Computed values

Compound & Symmetry & Case & observed & Method & Result \\
\hline
Ag6Zn5In & Cmmm & - & - & r2SCAN & reflectivity at 450 nm 68 %; reflectivity at 550 nm 70 %; reflectivity at 633 nm 73 %; reflectivity at 650 nm 74 % \\
Sc3CuN & Cmcm, orthorhombic & - & - & r2SCAN & plasma frequency 2.25 eV; v_F,rms 2.60 ×10⁵ m/s; ρ_0 × λ 28.9 ×10⁻¹⁶ Ω m²; lowest plasma frequency ω_p 1.03 eV; maximum plasma energy ħω_p 2.74 eV; resistivity scaling figure of merit ρλ for the best axis 20.0 ×10⁻¹⁶ Ω m² \\
MnRh5Se8 & F-43m, cubic & - & - & r2SCAN & shortest Rh–Se bond length 2.46 angstrom; shortest Mn–Se bond length 2.47 angstrom \\
P & Pmna, orthorhombic & - & P (red): formation enthalpy -18.4 kJ/mol, or -0.191 eV/atom (298 K, relative to white phosphorus) & r2SCAN+rVV10 & ΔE_f 0.02 eV/atom \\
C12H10Co2O11S2 & C2/c, monoclinic & - & - & r2SCAN+rVV10 & effective electron mass at 5° to the a direction 2.5 m_e; effective mass of electrons along the crystallographic b axis 8.6 m_e; electron m* at 5° relative to the a–b plane normal 49 m_e \\
In4AtBr3 & Cmmm & - & - & r2SCAN+rVV10 & CBM effective mass 0.30 m_e \\
HgH2F5 & P1 & - & - & r2SCAN+rVV10 & shortest H–F bond length 1.01 angstrom; shortest Hg–F bond length 2.00 angstrom \\
Li4Y3BiSe8 & R-3m, rhombohedral & - & - & r2SCAN shifted to the HSE06 gap & index of refraction at 589 nm for light polarized perpendicular to the c-axis 2.91; index of refraction along c at a wavelength of 589 nm 2.75 \\
Sr4Zn3In & I4/mmm, tetragonal & - & - & r2SCAN & L* 83; CIELAB a* -1; colour coordinate b* -2; CIELAB chroma C* 2 \\
SnGeS2 & P21/m & 119Sn Mössbauer spectrum & - & r2SCAN+rVV10 & δ(Sn) relative to CaSnO3 or SnO2 3.23 mm/s; Sn quadrupole splitting 1.23 mm/s; principal component of the electric field gradient at the tin site -14.7 ×10²¹ V/m²; EFG asymmetry (Sn) 0.17 \\
KHfSe2F & P21/m, monoclinic & - & - & r2SCAN+rVV10 & average Bader charge of K 0.85 e; average Bader charge of Hf 2.28 e; average Bader charge of Se -1.18 e; average Bader charge of F -0.78 e \\
Ba2NiCuIn6 & R-3m & - & - & r2SCAN & maximum ρλ over the transport axes 32.1 ×10⁻¹⁶ Ω m² \\
Ti2Mo6Al & C2/m, monoclinic & - & - & r2SCAN & reflectivity at 450 nm 58 %; reflectivity at 550 nm 60 %; reflectivity at 633 nm 61 %; reflectivity at 650 nm 61 % \\
IrZnIn & Imma, orthorhombic & - & - & r2SCAN & incompressibility 134 GPa \\
Sr2Ti6O13 & C2/m, monoclinic & - & - & r2SCAN+U & density of states effective mass for electrons 8.6 m_e; conduction-band effective DOS at 300 K 6.3e+20 cm⁻³; CB1–CB2 separation within the CBM spin channel 0.00 eV; hole effective mass m_h* 11 m_e; m_h* (DOS) 11 m_e; N_v at 300 K 9.6e+20 cm⁻³ \\
Rb2VI2Cl4 & I4/mmm, tetragonal & - & - & HSE06 & maximum absolute local magnetic moment on V (atomic-sphere integration) 0.98 Bohr magnetons \\